{"formula": "Ba2UMnS4O2", "sg": "I4/mmm", "xc": "PBEsol+SOC", "net magnetization [μ_B/atom]": 0.49}
{"formula": "Pd2Co3Fe(10-10) slab", "sg": "P-3m1", "case": "4.5-Å-thick slab", "xc": "HSEsol", "remark": "doubtful: the run may have ended in a false, metastable or unconverged electronic or spin state", "net magnetization [μ_B/atom]": 1.63}
{"formula": "IrFe5", "sg": "Cmmm", "xc": "r2SCAN", "net magnetization [μ_B/atom]": 2.38}
{"formula": "Mn4Co8PbSb3", "sg": "Pm-3m", "xc": "r2SCAN", "net magnetization [μ_B/atom]": 1.44}